## SmPtF7 (P21/c, No. 14)
r2SCAN results
remark: 4f levels left out
theoretical bandgap: 3.0 eV

## C4H4BrN2NaO3 (C2/c, No. 15)
r²SCAN+rVV10 results
theoretical bandgap: 3.6 eV

## C30H32Cl2Cu2N6O2S2 (C2/m, No. 12)
HSE06 results
theoretical bandgap: 2.5 eV

## Ra3Mg2As4 (C2/m, No. 12)
HSE06 results
theoretical bandgap: 0.2 eV

## Cs2TlTiOF5 (I4mm, No. 107)
HSE06 results
theoretical bandgap: 5.1 eV

## CaSnI4 (P2/m)
HSE06 results
theoretical bandgap: 3.0 eV

## ordered Na2.5Li0.5FeCO7P (Pm, No. 6)
r²SCAN+U results
theoretical bandgap: 3.3 eV

## ordered Cs0.5Li0.5InBr4 (R32, No. 155)
HSE06 results
theoretical bandgap: 4.0 eV

## AsS5F (P1)
r²SCAN+rVV10 results
theoretical bandgap: 1.1 eV

## AgTaF6 (R-3)
HSE06 results
theoretical bandgap: 5.4 eV

## Cu2SiSe2S (Cmc21, No. 36)
HSE06 results
theoretical bandgap: 1.9 eV

## CaY2Ge4O12 (Cmme, No. 67)
HSE06 results
theoretical bandgap: 5.2 eV

## Pr5C2Br9 (P21/c, No. 14)
r²SCAN+rVV10 results
remark: 4f levels left out
theoretical bandgap: 1.7 eV

## Zr5InSi3 (P63/mcm)
r2SCAN results
theoretical bandgap: 0.0 eV

## low-temperature monoclinic sodium dodecahydrododecaborate
HSE06 results
theoretical bandgap: 6.8 eV

## NdNi2Bi2 (P4/nmm, No. 129)
r2SCAN results
remark: 4f levels left out
theoretical bandgap: 0.0 eV

## C26H34N2O4S4 (P-1, No. 2)
HSE06 results
theoretical bandgap: 1.6 eV

## ordered Mg0.5Zn0.5SiAs2 (I-4, No. 82)
HSE06 results
theoretical bandgap: 1.8 eV

## TbCmV2O8 (I-4m2, No. 119)
HSE06 results
remark: 4f levels left out
theoretical bandgap: 4.0 eV

## C17H12Cl2N2O2Pb (P-1)
r²SCAN+rVV10 results
theoretical bandgap: 2.7 eV

## Cs2LiP (Cmcm)
HSE06 results
theoretical bandgap: 1.8 eV

## Cs4CmO4 (C2/m, No. 12)
HSE06 results
theoretical bandgap: 1.9 eV

## BaV2O4(SeO3)2·H2O (P21/c, No. 14)
r2SCAN results
theoretical bandgap: 1.7 eV

## RuPd (P4/nmm, No. 129)
r2SCAN results
theoretical bandgap: 0.0 eV